Calculated properties

DFT-PBEsol predicts that HfSn5C6 [#157] (remark: doubtful: the cell and its end members may not have kept one structure) has an alloy formation enthalpy from the P63mc parent compounds SnC and HfC of 102.0 meV per atom.